Simulation summary

| crystal | case | method | remark | result |
|---|---|---|---|---|
| bare ruthenium(0001) | reaction TaCl5 → TaCl4* + Cl* at a full inhibitor layer of aniline (bound by aniline → C6H6N* + ½ H2; 1.9 per nm²), 1.57 nm² cell | r2SCAN+rVV10 | the inhibitors move aside, over an unknown barrier | reacting Ta-Cl distance at the transition state 3.16 Å; reacting Ta-Ru distance at the transition state 2.86 Å; reacting Cl-Ru distance at the transition state 2.48 Å |
| bare tungsten(110) | reaction TaCl5 → TaCl4* + Cl* at a full inhibitor layer of (dimethylamino)trimethylsilane (bound by SiMe3(NMe2) → SiC5H14N* + ½ H2; 2.0 per nm²), less one molecule per cell,, 1.48 nm² cell | r2SCAN+rVV10 | - | reacting Ta-Cl distance at the transition state 3.10 Å; reacting Ta-W distance at the transition state 3.23 Å; reacting Cl-W distance at the transition state 2.49 Å |
| bare molybdenum(110) | reaction TaCl5 → TaCl4* + Cl* at a full inhibitor layer of butanethiol (bound by BuSH → C4H9S* + ½ H2; 5.9 per nm²), less one molecule per cell,, 1.54 nm² cell | r2SCAN+rVV10 | - | reacting Ta-Cl distance at the transition state 3.42 Å; reacting Ta-Mo distance at the transition state 2.95 Å; reacting Cl-Mo distance at the transition state 2.53 Å |